DFT results

1. tetragonal FeTi5Sb2 (space group I4/mcm): DFT (r2SCAN) shear modulus μ 61 GPa, elastic modulus 158 GPa
2. Y12Co6Si (space group Im-3): DFT (r2SCAN) shear modulus μ 34 GPa, elastic modulus 85 GPa
3. monoclinic YBa5O6 (space group C2/m): r2SCAN+rVV10 shear modulus μ 43 GPa, elastic modulus 111 GPa
4. Mg2ZrCu (space group I4/mmm): DFT (r2SCAN) shear modulus μ 40 GPa, elastic modulus 101 GPa
5. tetragonal Lu4SiS3 (space group I4/mmm): DFT (PBEsol) shear modulus μ 64 GPa, elastic modulus 158 GPa
6. tetragonal La2GeS (space group I41/amd): r2SCAN+rVV10 shear modulus μ 41 GPa, elastic modulus 104 GPa
7. tetragonal GaCo4Mn3 (space group I4/mmm): DFT (r2SCAN) shear modulus μ 115 GPa, elastic modulus 290 GPa
8. hexagonal Ti2SiN (space group P63/mmc): DFT (r2SCAN) shear modulus μ 123 GPa, elastic modulus 305 GPa